{"formula": "Cd3Mg3SSe5", "sg": "Cm", "xc": "HSE06 hybrid DFT", "ΔH_f [eV per atom]": -1.08}
{"formula": "Bi₂ZnS₄", "sg": "P3̄m1", "xc": "r²SCAN+D3(BJ)", "ΔH_f [eV per atom]": -0.42}
{"formula": "Sn₂V", "sg": "Fddd", "xc": "BEEF-vdW", "ΔH_f [eV per atom]": -0.01}
{"formula": "In3PAs2", "sg": "P-3m1", "xc": "r2SCAN meta-GGA", "ΔH_f [eV per atom]": -0.13}
{"formula": "NiPtFe₃Co", "sg": "Pm", "xc": "vdW-DF2", "remark": "doubtful: it includes the strain energy of another functional's geometry", "ΔH_f [eV per atom]": 0.05}
{"formula": "Rb₂AsSiH", "sg": "P2₁/m", "xc": "DFT (PBEsol)", "ΔH_f [eV per atom]": -0.26}
{"formula": "Sn₂Pt₅", "sg": "P4/mmm", "xc": "MACE-MPA-0 (machine-learned potential)", "ΔH_f [eV per atom]": -0.35}
{"formula": "SnPtLaSi", "sg": "Cmcm", "xc": "optB86b-vdW", "ΔH_f [eV per atom]": -0.99}
{"formula": "C₆H₃I₂NTe₃", "sg": "P1̄", "xc": "DFT (PBEsol)", "remark": "doubtful: it includes the strain energy of another functional's geometry", "ΔH_f [eV per atom]": 0.30}
{"formula": "Co₆RhIr₃", "sg": "P3m1", "xc": "DFT (PBEsol)", "ΔH_f [eV per atom]": 0.07}
{"formula": "Cu₃IrSc₄", "sg": "P4/mmm", "xc": "vdW-DF2", "ΔH_f [eV per atom]": -0.56}
{"formula": "CdKCO₃F", "sg": "P6̄m2", "xc": "r2SCAN meta-GGA", "ΔH_f [eV per atom]": -1.93}
{"formula": "Sn₂NbTa₃O₁₂", "sg": "P1", "xc": "MACE-MPA-0 (machine-learned potential)", "ΔH_f [eV per atom]": -2.64}
{"formula": "Ni₅MoSi₆", "sg": "P4mm", "xc": "mBEEF", "ΔH_f [eV per atom]": -0.35}
{"formula": "SnW₂Te₄Se₂", "sg": "P3m1", "xc": "OFR2", "remark": "doubtful: it includes the strain energy of another functional's geometry", "ΔH_f [eV per atom]": -0.09}
{"formula": "Ni₆Hf₇", "sg": "R3̄m", "xc": "DFT (PBEsol)", "ΔH_f [eV per atom]": -0.37}